With RPBE ΔSCF on r²SCAN+rVV10 geometries, we obtain for a surface Cu atom (bonded to H and 9 Cu, and to Si of the adsorbate; 0.1 Å above the adsorbate-free surface's top heavy atom) beside the adsorbed product of the step SiH2Cl* → SiH2* + Cl* (earlier: SiH2Cl2 dissociates at its bond to Cl) on uncovered (111) face of copper (adsorption density 1.14 nm⁻²) (remark: its lab check passed, but had no case like this; the product may have lower forms) a Cu 2p3/2 binding energy (referenced to the Fermi level, calibrated to one measured line) of 933.03 eV and an E_B(Cu 2p3/2) − E_B(substrate Cu 2p3/2) of 0.22 eV.